Simulation summary

ZnCrO4 [P21/c] | r2SCAN meta-GGA | bulk modulus 48 GPa